{"formula": "Fe₇Sn₇F₃₄", "sg": "C2/m", "xc": "MACE-MPA-0 (machine-learned potential)", "remark": "not the ground state", "lowest optical phonon at the zone centre (negative if imaginary) [cm⁻¹]": -42.48}
{"formula": "AgRbK₂Cl₄", "sg": "P2/m", "xc": "PBEsol", "lowest optical phonon at the zone centre (negative if imaginary) [cm⁻¹]": -44.33, "mean electronic relative permittivity": 2.744, "onset of strong absorption (10 per μm) [eV]": 5.011, "reflectance at 589 nm [%]": 7.897, "refractive index at 589 nm": 1.782, "extinction coefficient at 589 nm": 0.000}
{"formula": "Cs₃RbK₂Sb₂", "sg": "P3m1", "xc": "PET-MAD-S 1.6 (machine-learned potential)", "lowest optical phonon at the zone centre (negative if imaginary) [cm⁻¹]": 32.65}
{"formula": "magnesium orthogermanate", "sg": "C2/m", "xc": "MACE-MPA-0+D3(BJ) (machine-learned potential)", "lowest optical phonon at the zone centre (negative if imaginary) [cm⁻¹]": 100.4}
{"formula": "TiWCu2Rh2", "sg": "Imm2", "xc": "PET-OMat-S (machine-learned potential)", "lowest optical phonon at the zone centre (negative if imaginary) [cm⁻¹]": -81.55}
{"formula": "MgZnLa₂In₂", "sg": "Immm", "xc": "PET-MAD-S 1.6 (machine-learned potential)", "lowest optical phonon at the zone centre (negative if imaginary) [cm⁻¹]": -26.30}
{"formula": "CaO₄", "sg": "P2/m", "xc": "LDA", "lowest optical phonon at the zone centre (negative if imaginary) [cm⁻¹]": 77.87}
{"formula": "Cd₂HgMgTe₄", "sg": "Cm", "xc": "PET-OMat-S (machine-learned potential)", "lowest optical phonon at the zone centre (negative if imaginary) [cm⁻¹]": 23.05}